Calculated properties

Compound; Space group; Case; Method; Remark; Result
CuBiSCl2; Cmcm; -1% uniaxial strain along [010]; MACE-MPA-0 (machine-learned potential); -; lowest zone-center optical phonon frequency (negative if imaginary) -45.84 1/cm
wurtzite SiC; -; -0.75% biaxial strain in the (0001) plane; rSCAN; -; lowest zone-center optical phonon frequency (negative if imaginary) 271.6 1/cm
ordered Mg0.5Zn0.5O; P-3m1; +1.2% uniaxial strain along [11-20]; PET-MAD-S 1.6 (machine-learned potential); -; lowest zone-center optical phonon frequency (negative if imaginary) 82.93 1/cm
Si3Sb4; I-43d; -; GGA-PBE; -; lowest zone-center optical phonon frequency (negative if imaginary) 38.37 1/cm
ordered Hg0.5Zn0.5SnO3; R3; -; SevenNet-0 (machine-learned potential); -; lowest zone-center optical phonon frequency (negative if imaginary) 60.74 1/cm
rock-salt SrTe; Fm-3m; -1.6% biaxial strain in the (001) plane; GGA-PBEsol; -; lowest zone-center optical phonon frequency (negative if imaginary) 114.7 1/cm
R8 Si; -; +1% uniaxial strain along [0001], other dimensions held; Stillinger-Weber (force field); -; lowest zone-center optical phonon frequency (negative if imaginary) 120.5 1/cm
wurtzite Si0.5Ge0.5; -; +3.6% biaxial strain in the (0001) plane; DFT-LDA; -; lowest zone-center optical phonon frequency (negative if imaginary) 71.68 1/cm
BN; P-6m2; +3% biaxial strain in the (0001) plane; vdW-DF; -; lowest zone-center optical phonon frequency (negative if imaginary) 44.39 1/cm
TaSi; Cmmm; -; DFT-LDA; -; lowest zone-center optical phonon frequency (negative if imaginary) -94.55 1/cm
ordered Ga0.5Al0.5P; P3m1; +0.75% uniaxial strain along [11-20]; GGA-PBE; -; "lowest zone-center optical phonon frequency (negative if imaginary) 69.06 1/cm; ε_∞ (isotropic average) 9.274; orientationally averaged refractive index in the long-wavelength limit 3.045"
ordered Ge0.625Si0.375; P3m1; at 6 GPa; GGA-PBE; -; lowest zone-center optical phonon frequency (negative if imaginary) 46.67 1/cm
Ru3AgS3; P63/m; -; PET-MAD-S 1.6 (machine-learned potential); -; lowest zone-center optical phonon frequency (negative if imaginary) 51.74 1/cm
Mg3Co5O8; P3m1; -; rigid-ion Morse (force field); not the ground state; lowest zone-center optical phonon frequency (negative if imaginary) 46.56 1/cm
ScTaGe2Te2; P4mm; -; PET-OMat-S (machine-learned potential); -; lowest zone-center optical phonon frequency (negative if imaginary) 87.79 1/cm
KMgBi; P4/nmm; -; GGA-PBE; -; lowest zone-center optical phonon frequency (negative if imaginary) 52.55 1/cm
Li2TaPO6; P4/m; at 8 GPa; GGA-PBE; -; lowest zone-center optical phonon frequency (negative if imaginary) -501.7 1/cm
ordered MgSn0.5Si0.5O3; R3; +3.6% uniaxial strain along [0001]; GGA-PBE; -; "lowest zone-center optical phonon frequency (negative if imaginary) 179.1 1/cm; ε_∞ (isotropic average) 3.562; orientationally averaged refractive index in the long-wavelength limit 1.887; optical anisotropy Δn (n_e − n_o) -0.094"
Pd3NiGe2Si2; Pm; -; MACE-MPA-0 (machine-learned potential); -; lowest zone-center optical phonon frequency (negative if imaginary) 85.97 1/cm
TaMn2; P6_3/mmc; +1.6% biaxial strain in the (0001) plane; CHGNet 0.3.0 (machine-learned potential); -; lowest zone-center optical phonon frequency (negative if imaginary) 24.62 1/cm
AgP2; P2_1/c; +4.5% shear strain between [001] and [010]; GGA-PBE; -; lowest zone-center optical phonon frequency (negative if imaginary) 49.68 1/cm
PbHgZn3S5; R3m; -; SevenNet-l3i5+D3(BJ) (machine-learned potential); -; lowest zone-center optical phonon frequency (negative if imaginary) -28.56 1/cm
ordered In0.5Ga0.5P; P3m1; -; r²SCAN; -; lowest zone-center optical phonon frequency (negative if imaginary) 47.96 1/cm
C; -; sheet, +2% uniaxial strain in its plane, at right angles to a shortest lattice vector; LAK; -; lowest zone-center optical phonon frequency (negative if imaginary) 881.9 1/cm